Calculated properties

compound, symmetry, system, method, change in total cell magnetization due to one vacancy [μ_B]
Fe12Na12O48SeTe7, "R-3, rhombohedral", Vac_O^{×} defect, r2SCAN+rVV10, 0.00
AgAlTe2, I-42d, neutral Al vacancy, r2SCAN+rVV10, 1.77
HNTh, "R-3m, rhombohedral", Vac_N^{×} defect, r2SCAN meta-GGA, 1
FePt2, "I4/mmm, tetragonal", Vac_Fe^{×} defect, r2SCAN meta-GGA, -3.21
Al2Ba7Se9, "P312, trigonal", Vac_Se^{×} defect, r2SCAN+rVV10, 0.00
Sr3MgCdAs2Se2, P2/m, neutral Se vacancy, r2SCAN+rVV10, 0.00
AgSi3Y2, "P6/mmm, hexagonal", Vac_Y^{×} defect, r2SCAN meta-GGA, 0.00
B8Hf2In5O24Tl, "R-3, rhombohedral", Vac_O^{×} defect, r2SCAN meta-GGA, 0.00
CsPdSe, C2/m, neutral Se vacancy, r2SCAN meta-GGA, 0.00
Zr4RhIn, P4/mmm, neutral In vacancy, r2SCAN meta-GGA, 3
ordered ZnSn0.5Si0.5P2, "I-4, tetragonal", Vac_Zn^{×} defect, r2SCAN meta-GGA, 1.55
La2OS2, "R-3m, rhombohedral", Vac_S^{×} defect, r2SCAN+rVV10, 0.00